Calculated properties

ordered RhGe0.25Si0.75 in Pm, no. 6; r²SCAN; elastic constant (C44): 112 GPa; elastic constant (C55): 115 GPa; elastic constant (C66): 95.1 GPa; elastic constant (C15): -3.7 GPa; elastic constant (C25): -0.4 GPa; elastic constant (C35): 6.0 GPa